First-principles data

Calculations on gaseous SnC2H6S, the monomer of Sn3(Me)6S3 (from the crystal with space group P21/c, 8 formula units per primitive cell) with rev-vdW-DF2 yield a dipole moment of 4.85 D.